First-principles data

Formula  Space group  Method  Remark  Result
orthorhombic Pb3S2Se  Cmcm  PET-OMAD-S (machine-learned potential)  -  B0 52 GPa
rhombohedral MgMnSSe  R3m  PBEsol  not the ground state  unit-cell edge length a 3.732 Å; lattice parameter c 18.27 Å; calculated density 4.301 g cm⁻³; average nearest-neighbor distance 2.608 Å